DFT results

compound & symmetry & case & functional & surface energy σ [J m-2] \\
\hline
MgMnGe & P4/nmm & (100) surface, ending in MgMnGe over MgMnGe & DFT-r2SCAN & 1.20 \\
Al$_{4}$(P$_{2}$S$_{6}$)$_{3}$ & No. 5 & (201) face, outermost layer 2 S (out of 3 S), subsurface P, 3 S, Al, S (out of 3 S) and P & r2SCAN+rVV10 & 0.36 \\
CuAl2-type Ta$_{2}$Ni & No. 140 & (211) face, outermost layer Ni, subsurface Ta & DFT-r2SCAN & 2.78 \\
BaSeF6 & R-3m & (01-12) surface, ending in F over 2 F & DFT-r2SCAN & 0.26 \\
BaPdAs$_{2}$ & No. 63 & (010) face, outermost layer As, subsurface Ba & DFT-r2SCAN & 0.88 \\
pentaniobium trisilicide (Nb$_{5}$Si$_{3}$) & No. 140 & (101) face, outermost layer Nb, subsurface Si & DFT-r2SCAN & 2.27 \\
tin(IV) selenide (SnSe$_{2}$) & No. 166 & (01$\bar{1}$8) face, outermost layer Se (out of SnSe$_{2}$), subsurface SnSe (out of SnSe$_{2}$) and SnSe$_{2}$ & r2SCAN+rVV10 & 0.36 \\
Ca$_{3}$Cr$_{3}$(PO$_{4}$)$_{4}$ & No. 2 & (100) face, outermost layer Ca, subsurface O & r2SCAN+U & 0.80 \\
orthorhombic antimony(III) selenide & No. 62 & (101) face, outermost layer Se, subsurface Se & r2SCAN+rVV10 & 0.27 \\
Ba$_{4}$Sr$_{8}$Ca & No. 166 & (10$\bar{1}$13) face, outermost layer Ba$_{4}$Sr$_{8}$Ca, subsurface Ba$_{4}$Sr$_{8}$Ca & DFT-r2SCAN & 0.37 \\
C$_{10}$H$_{8}$O$_{6}$Zn & No. 15 & (11$\bar{1}$) face, outermost layer O (out of CO), subsurface half a plane of H, half a plane of H, H, H, C (out of CO) and C & r2SCAN+rVV10 & 0.26 \\
SrNi2Sb2 & I4/mmm & (103) surface, ending in Ni over Sb & DFT-r2SCAN & 0.55 \\
6H-Ba$_{3}$Cr$_{2}$WO$_{9}$ & No. 194 & (10$\bar{1}$2) face, outermost layer Ba (out of BaO$_{2}$), subsurface half a plane of Ba, 2 O (out of BaO$_{2}$), Cr, 2 O, O, Ba, Cr$_{2}$W$_{2}$O$_{8}$, Ba, O, 2 O, Cr and BaO$_{2}$ & r2SCAN+U & 1.27 \\
Y$_{5}$ZrN$_{6}$ & No. 12 & (131) face, outermost layer N, subsurface Y$_{5}$ZrN$_{4}$ & DFT-r2SCAN & 1.21 \\
V$_{5}$S$_{4}$ & No. 87 & (110) face, outermost layer S, subsurface V & DFT-r2SCAN & 0.68 \\
GdNiSb$_{2}$ & No. 129 & (101) face, outermost layer Sb, subsurface NiSb & DFT-r2SCAN & 0.80 \\